First-principles data

Within TASK, O-site C with added F close to the a-HfO2/a-In2O3 interface (6.4 Å into the amorphous In2O3 from interface 1) (remark: one site in one model; shallow levels aren't counted; includes a wider rearrangement of the stack; its depth differs with its charge) is found to have a q for E_VBM ≤ E_F ≤ E_CBM in a-In2O3 of 5 e.